| crystal | symmetry | theory | result |
|---|---|---|---|
| SrPb3S2Se2 | R-3m | DFT-PBEsol | mean electron effective mass 0.18 m_e |
| tetragonal Sr2NbRuO6 | I4/m, #87 | DFT-r2SCAN | net magnetic moment 0.1 μB/atom |